At the r2SCAN meta-GGA level, ZrRe4Ge2 [P42/mnm] shows a density of 14.49 g/cm³, an energy above competing phases of 57 meV/atom, a cohesive energy of 6.44 eV/atom and a states at Fermi level of 0.48 per eV per atom. According to r2SCAN meta-GGA, FeTiTe [#216] has a density of 7.70 g/cm³, an energy above competing phases of 150 meV/atom and a cohesive energy of 4.28 eV/atom. According to r2SCAN+D4, Pt2Ag [#164] has a net moment of 0.00 μB/atom. At the r2SCAN meta-GGA level, Fe2GaB2 [#63] shows a largest atomic moment of 2.08 μB, a magnetisation of 0.00 T, a size of the spin polarisation at Fermi level of 0.00 % and a lead of parallel spins over the best other order of -14 meV per magnetic atom. At the r2SCAN meta-GGA level, ErPd3Ge2(11-3) [#12] shows a surface energy of 1.18 J/m2. At the r2SCAN+rVV10 level, KPtCuC4 [#67] shows a net moment of 0.00 μB/atom. According to r2SCAN meta-GGA, the (010) surface of Sr23SiO24 [Amm2] (remark: may be polar) has a surface energy of 0.57 J/m2. At the HSE06 hybrid DFT level, AcWN3 [P41] (no spin) shows a calculated band gap of 1.54 eV. At the r2SCAN+rVV10 level, Sr5Sn2As6 [#55] shows a binding energy of a hydrogen-like donor of 7.2 meV, an orbital radius of a hydrogen-like donor of 58.2 Å and a static permittivity that screens a point charge of 17.0. According to r2SCAN+U, at the ground state's structure, Na3YI2Br4 [#14] has an estimated depth of Ce³⁺'s 5d level below the conduction band of 1.06 eV. At the r2SCAN meta-GGA level, Mn2RuAg [#139] shows a net moment of 0.00 μB/atom. According to r2SCAN+rVV10, C3AsN3F8(001) [#15] has an ionization energy of 8.98 eV. At the r2SCAN meta-GGA level, IrGe2 [#142] shows a bulk modulus of 169 GPa. According to r2SCANh, MgZrN2 [R-3m] has a calculated band gap of 2.08 eV. At the r2SCAN meta-GGA level, Zn4AsS2Br [I-4] shows a net moment of 0.00 μB/atom. At the r2SCAN meta-GGA level, CuScGaO4 [#10] shows a shear modulus of 60 GPa and a Young's modulus of 161 GPa. At the r2SCAN+rVV10 level, Ir7As5Te2Se9 [#1] shows a bulk modulus of 138 GPa. At the r2SCAN+D4 level, Al5SbSi2Te4 [#12] (element: Te) shows an energy of a vacancy of Te in a face of 3.27 eV. According to r2SCAN+rVV10, Zn2SI2 [#164] has an energy of formation of -0.54 eV/atom. At the HSE06 with spin-orbit coupling where it matters, at 300 K level, α′-Ga2S3 [#9] (carriers: holes) shows a density-of-states mass of the holes in HSE06 of 2.24 mₑ. According to HSE06 hybrid DFT, RbGaS2 [#15] has a calculated least direct gap of 3.75 eV. According to r2SCAN meta-GGA, Ni5Al6 [Immm] has a shear modulus of 83 GPa and a Young's modulus of 213 GPa. According to r2SCAN meta-GGA, MnAl [#51] has an energy of the cheapest swap of two unlike atoms of 0.88 eV. According to r2SCAN meta-GGA, CaReO4 [P21/c] has a density of 6.00 g/cm³, an energy above competing phases of 13 meV/atom and a cohesive energy of 5.85 eV/atom.